With PW6B95-D3(BJ)//ωB97X-D3(BJ), we obtain for the gas-phase ligand exchange Ta(CH3O)5 + SiH2Cl2 → Ta(CH3O)4Cl + SiH2ClOCH3 (remark: not checked against measurements) a H(TS) − ΣH(isolated starting reactants) at 298 K for step 2 of 2 on the singlet path of -40.6 kJ/mol. With r2SCAN+rVV10//rev-vdW-DF2, we obtain for the reaction CH3CH2OH* → CH3CH2O* + H* on Ir(111) precovered with 2.9 CH2CHCH2 per nm² (1.03 nm² cell) (remark: the same calculation in rev-vdW-DF2 missed its lab check on clean surfaces' barriers; it binds differently on the clean surface) an ETS(covered) − ETS(clean), both relative to the gas phase of 0.18 eV. Calculations on randomly distributed substitutional Ti on Cu sites in Cu in Fm3̄m, no. 225 (concentration of 12.0 per 100 host sites, no thermal vibrations, isotropic average) with LDA + Kubo-Greenwood on PBEsol geometries yield a residual (zero-temperature) resistivity of 115 micro-ohm cm and a residual resistivity per unit defect concentration of 9.6 μΩ cm per % of sites. Calculations on the ligand-exchange reaction SiH₂(CH₃)[N(CH₃)₂] + BH₃ → SiH₃N(CH₃)₂ + BH₂CH₃ in the gas phase with PW6B95-D3(BJ)//ωB97X-D3(BJ) (remark: not checked against measurements) yield an activation enthalpy at 298 K relative to the separated reactants on the singlet surface of 15.1 kJ/mol. With RPBE//rev-vdW-DF2, we obtain for the reaction Mo((CH3)3CN)2(N(CH3)2)2* → Mo((CH3)3CN)2(N(CH3)2)* + N(CH3)2* on Si-terminated tetragonal MoSi2(112) precovered with 2.4 N(CH3)2 per nm² (1.65 nm² cell) (remark: the surface itself rearranges; the layer rearranges into a higher form than its reference, and a lower one may exist; the reactant is unbound in this method, so this means little) a transition-state energy relative to the adsorbed reactant of 1.21 eV. With HSE06 + one-dimensional multiphonon theory, we obtain for Ca on Hf's site next to a vacancy of O in monoclinic HfO2 in P21/c (on the O site with 3 Hf neighbours at a mean 2.08 Å, net spin 1 μB at charge +1 and 0 μB at charge 0) (remark: one charge is never the lowest (negative U); the host also self-traps holes; from an extrapolated curve; near or past the s-wave limit, so it only shows fast capture; such values missed their lab check badly, and real capture can be far faster) a direct multiphonon hole capture cross-section at 300 K, charge state 0 of 7e-15 cm², a direct multiphonon hole capture cross-section at 150 K, charge state 0 of 5.2e-15 cm², a direct multiphonon hole capture cross-section at 450 K, charge state 0 of 8.4e-15 cm², a Cp (300 K, direct multiphonon capture, defect charge q = 0 before capture) of 4.6e-08 cm³/s and an Ea(σp) near 300 K, q = 0 before capture of 0.01 eV. Calculations on the neutral complex [Hf(H₂P₂O₇)(OH)₂(H₂O)₄] in water (capped trigonal prismatic, singlet, ligand bound by 1 phosphoryl O, protonated at phosphoryl O ×2; ligand, in any protonation state: pyrophosphate) with B3LYP-D4/C-PCM with 12 explicit outer waters yield a dav(Hf–O_phosphoryl) of 2.149 Å, a mean hafnium–oxygen distance for coordinated OH⁻ of 2.059 Å, a Hf–water bond distance (avg.) of 2.249 Å, a number of hydrogen bonds donated to outer-sphere water molecules of 6 and a number of H-bonds accepted by the solute from the outer waters of 6. Calculations on a C dangling bond (backed by three C, a C on a Si site of the top layer) with added SH near the interface of SiO2 on the polar faces of 4H-SiC (model 4) (1.1 Å into the 4H-SiC from interface 1, the Si face, (0001), of 4H-SiC against SiO2) with HSE (remark: one site in one model; shallow levels aren't counted; a lower structure may be missing; its depth differs with its charge) yield a stable net charge throughout the forbidden gap of the 4H polytype of SiC of 0.00 e. With r2SCAN+rVV10//rev-vdW-DF2, we obtain for the reaction Al(CH3)2(Cp)* → Al(CH3)2* + (Cp)* on Al-terminated Ni2Al3(10-11) (remark: the same calculation in rev-vdW-DF2 missed its lab check; an adsorbate's ring lies on the surface, and has nearly left its metal) a transition-state energy relative to the adsorbed reactant of 0.11 eV. With r2SCAN ΔSCF on r2SCAN+rVV10 geometries, we obtain for a Zn atom (in C2H5Zn; bonded to C, and to Si of the surface) of the adsorbed product of the step Si-H* + ZnEt2 → Si-ZnEt* + C2H6 on hydrogen-passivated Si₀.₅Ge₀.₅(100)-2×1 surface (one H on each dimer atom) (surface concentration Γ = 0.82 nm⁻²) (remark: not checked against measurements; one random arrangement of the alloy; the product may have lower forms) a Zn 2p3/2 CLS relative to Zn with 2 C neighbors in gaseous Zn(C2H5)2 of -1.34 eV, an initial-state part of the Zn 2p3/2 shift (relative to Zn bonded to 2 C in gaseous ZnEt2) of 0.69 eV and a final-state (screening) part of the Zn 2p3/2 shift (relative to Zn bonded to 2 C in gaseous ZnEt2) of -2.03 eV. With HSE06 ΔSCF on r2SCAN+rVV10 geometries, we obtain for an N atom (bonded to 2 C and Hf) of intact adsorbed HfCp(NMe2)3 on adsorbate-free Ge(100) with buckled Ge-Ge dimers in a p(2×2) arrangement (surface concentration Γ = 0.78 nm⁻²) (remark: its lab check passed, but had no case like this; partly dissociated, with a bond stretched by over 18%) a N 1s binding energy (referenced to the vacuum level of the adsorbate-free surface, calibrated to one measured line) of 402.93 eV. Calculations on O on S's site next to Ti on Mo's site in 2H-MoS2 in P63/mmc (2H polytype, at the measured lattice, charge -1, Cs symmetry, local vibrational mode: the highest of 3) with r²SCAN yield a KE(defect O)/KE(mode) of 0.82, a kinetic energy distribution (KED) fraction for one sulfur atom in the vicinity of the defect of 0.05, a higher of the kinetic energy distribution (KED) fractions for the 2 molybdenum atoms 2.05 Å from the defect's oxygen of 0.04, a lesser of the fractional contributions to the mode kinetic energy from the 2 Mo neighbours 2.05 Å away from the O of the defect of 0.04, a fraction of the mode's kinetic energy on a Ti atom 2.00 Å from the defect's O atom of 0.03 and an angle of the mode eigenvector to the crystallographic c axis at the defect's oxygen atom of 11 deg. Calculations on gaseous TeH(SH) (name: hydrido(sulfanyl)tellurium) with G0W0@ωB97X-D3(BJ)//ωB97X-D3(BJ) (remark: not checked against measurements) yield a vertical ionization energy from occupied level 2 (counted from the HOMO, degenerate levels as one) of 9.9 eV, a vertical ionization energy from occupied level 3 (counted from the HOMO, degenerate levels as one) of 11.5 eV, a vertical ionization energy from occupied level 4 (counted from the HOMO, degenerate levels as one) of 13.0 eV, a vertical ionization energy from occupied level 5 (counted from the HOMO, degenerate levels as one) of 14.4 eV, a vertical ionization energy from occupied level 6 (counted from the HOMO, degenerate levels as one) of 19.6 eV and a vertical ionization energy from occupied level 7 (counted from the HOMO, degenerate levels as one) of 23.2 eV. Calculations on an O atom (bonded to N, and to Ru of the surface) of intact adsorbed Co(CO)3(NO) on pristine Ru(0001) (surface concentration Γ = 0.99 nm⁻²) with PBEsol ΔSCF on r2SCAN+rVV10 geometries (remark: not checked against measurements; partly dissociated, with a bond stretched by over 18%) yield an O 1s binding energy shift relative to O bonded to N in gas-phase Co(CO)₃(NO) (work function of the adsorbate-free surface added) of -4.41 eV. Calculations on Br on Sb's site in GaAlSb2 in P-4m2 (an ordered alloy) with G₀W₀@r2SCAN + r2SCAN+rVV10 relaxation energies (remark: spin-orbit coupling matters here, and is left out; a charge may not be stable; not converged with the cell's size; not checked against measurements) yield a trap level Et − Ev (+1/+2) of 0.88 eV. With RPBE-D3//r2SCAN+rVV10, we obtain for pyridine adsorbed on a free monolayer of MoSe2 (molecular adsorption, coverage 0.66 nm⁻²) (remark: not checked against measurements) a ΔE_ads (negative means binding) of -0.52 eV. With rev-vdW-DF2//r2SCAN+rVV10, we obtain for the reaction AsH3(g) → AsH2* + H* (dissociative adsorption; AsH2 goes to the Ga atom and H to the As atom) at two bonded surface atoms (bare Ga and bare As) on bare GaAs (110) slab subjected to −3.0% in-plane strain (surface cell area 1.27 nm²) (remark: r2SCAN+rVV10 missed its lab check on barriers) a forward reaction barrier from the adsorbed state of 1.08 eV, a TS energy vs. separated reactants of 0.60 eV and an energy barrier of the reverse step of 0.61 eV. With r²SCAN, we obtain for an O atom (bonded to 1 In and 2 Ga at 1.84 to 2.12 Å) in amorphous In-Ga oxide (In:Ga = 1:5) (defect-free, quenched sample 8) (remark: such values missed their lab check; a learned potential made the glass) an electric quadrupole coupling constant C_Q of the O-17 nucleus of 5.00 MHz and an asymmetry parameter η of the electric field gradient tensor of 0.88. With optB88-vdW//rev-vdW-DF2, we obtain for the reaction ZrBr* + H* → Zr* + HBr* on Si-terminated ZrSi2(021) (axes c < a < b) (remark: the same calculation in rev-vdW-DF2 missed its lab check; the path's real top is probably higher; probably too high; only an estimate, as no saddle converged; the top lies below the separated reactants or products) an E_act vs. separately adsorbed reactants of 2.58 eV. Calculations on the reaction O-H* + O-Al(OH)2* → (O)2Al(OH)* + H2O (condensation; following O-H* + AlMe3 → O-AlMe2* + CH4 and then O-AlMe2* + H2O → O-AlMe(OH)* + CH4 and then O-AlMe(OH)* + H2O → O-Al(OH)2* + CH4; the grafted Al is bonded to one O and one OH of the surface) on hydroxylated Al₂O₃(0001) of the α phase, with 15.3 bridging OH groups per nm² (1.37 nm² surface cell) with r2SCAN+rVV10 yield an equilibrium length of the product's newly created Al-O bond of 1.74 Å. Calculations on an isolated slab of 4 cation layers cleaved from bulk rutile GeO₂ (P42/mnm) along the (110) plane (1 × (one O → 2 F) per face, 2×1 cell, 36 Å²) with PBEsol on r2SCAN+rVV10 geometries (remark: not checked against measurements) yield a γ_surf (mean of both faces, relative to the crystal and free HF and H2O at 0 K) of 0.4 J/m², a formation energy relative to bulk rutile (P42/mnm) phase and gas-phase HF and H₂O at 0 K of 109.3 meV per cation, an E_sub per substitution of 2 F for one O on the pristine slab, using HF and producing H₂O (negative when energetically favoured) of -1.359 eV and an unsigned vacuum potential jump ΔV_vac between opposite faces of 0.00 eV. With ωB97M-V/SMD//B3LYP-D4, we obtain for the aqueous oxidation of the Si-H bond of SiH2(OH)-H by HO2⁻ (3 further explicit waters, etchant at 1 mol/L, multistep oxidation) (remark: this method missed its lab check) a contribution of the gas-phase electronic energy to Δ‡G at T = 25 °C of 71.4 kJ/mol, an implicit solvation contribution to the free energy barrier at 25 °C of -5.9 kJ/mol, a zero-point energy contribution to the Gibbs free energy of activation at 25 °C of -5.3 kJ/mol, a thermal enthalpy component of the free energy barrier at 25 °C of -1.6 kJ/mol and an activation entropy term −TΔS‡ at 25 °C of 4.9 kJ/mol. With r2SCAN-D4//ωB97X-D3(BJ), we obtain for the gas-phase Pt(CH₃)₂(cod) + PH₃ oxidative addition yielding PtH(CH₃)₂(PH₂)(cod) (cod: 1,5-cyclooctadiene) (remark: the same calculation in ωB97M-V missed its lab check on transition metals' reaction enthalpies; a species has a lower, rearranged form; the path may end in a higher isomer of the product) a heat of reaction ΔH at 298 K of 38.3 kJ/mol. With HSE06 + one-dimensional multiphonon theory, we obtain for Mg on Si's site next to P on C's site in 4H-SiC in P63mc (on the quasi-cubic site of C and the quasi-cubic site of Si, net spin 2 μB at charge +1 and 1 μB at charge 0) (remark: the spin is unsure; from an extrapolated curve; such values missed their lab check badly, and real capture can be far faster) a direct multiphonon hole capture cross-section at 300 K, charge state 0 of 1.7e-14 cm², a direct multiphonon hole capture cross-section at 150 K, charge state 0 of 2.4e-14 cm², a direct multiphonon hole capture cross-section at 450 K, charge state 0 of 1.4e-14 cm², a Cp (300 K, direct multiphonon capture, defect charge q = 0 before capture) of 1.6e-07 cm³/s and an Ea(σp) near 300 K, q = 0 before capture of -0.01 eV.